Simulation summary

## ordered TaW₄.₅Mo₀.₅ in P3̄m1, -1.6% biaxial strain in the (11-20) plane
PBEsol results
density of states within about 0.4 eV of the Fermi level: 0.399 states/eV per atom
energy relative to the unstrained cell: 13.76 meV/atom
mean in-plane stress, positive in tension: -8.946 GPa

## WSn₂S₆ in C2/m, +2% uniaxial strain along [010], other dimensions held
LDA results
density of states within about 0.2 eV of the Fermi level: 0.475 states/eV per atom

## Ta₈Sb in I4/mmm
r2SCAN results
density: 15.73 g/cm³
mean distance to the nearest neighbour: 2.850 Å
lattice constant a: 9.807 Å
lattice constant c: 3.444 Å
mean distance from the Sb site to its 14 nearest neighbours: 3.096 Å

## C₁₀H₁₀O₄Se₂ in P1̄
rVV10 results
volume: 10 Å³/atom

## Mo₂Co₃Al in P4/mmm
RPA@r²SCAN results
energy of formation: -0.1 eV/atom

## MgTaRuAu in F4̄3m, on the lattice of MgTaRuIr
LDA results
density of states within about 0.2 eV of the Fermi level: 0.746 states/eV per atom
mean Fermi velocity: 3.887 10⁵ m/s

## Na₃Mn₂BiO₆ in C2, +2.25% biaxial strain in the (001) plane, other dimensions held
DD-r²SCANH results
calculated band gap: 2.6 eV

## Fe₇Pt₂Co₅ in P4/mmm, at 12 GPa
PBEsol results
volume: 11 Å³/atom

## Nb₂GaC MAX phase, +2.4% uniaxial strain along [11-20], other dimensions held
HSE06 results
calculated band gap: 0.0 eV

## Sr₈SnPbO₁₂ in R3̄, +2% uniaxial strain along [11-20], other dimensions held
PET-MAD-S 1.6+D3(BJ) (machine-learned potential) results
energy relative to the unstrained cell: 2.610 meV/atom
uniaxial stress, positive in tension: 2.648 GPa

## Nb₂Co₃Al in P4/mmm
PBEsol results
lowest optical phonon at the zone centre (negative if imaginary): 110.3 cm⁻¹

## NaBiPb₂O₆ in P4mm
BLYP results
mean electron mass: 0.29 m_e